Simulation summary

a-InGaZnO4 obtained at a quenching rate of 3 K ps⁻¹, H atom (neighbours Zn at 1.53 Å (which has 4 O); nearest O at 2.62 and 2.73 Å) at an O vacancy holding two H (charge 0; as two H on metals; the missing O was bonded to 2 In and 1 Ga; nearest metals Ga at 1.9 Å, In at 2.0 Å, In at 2.5 Å, Zn at 3.1 Å and Ga at 3.4 Å)
functional: LAK on r2SCAN geometries
remark: such values missed their lab check, which had only other elements; a learned potential made the glass
²H C_Q: 0.080 MHz
η_Q: 0.06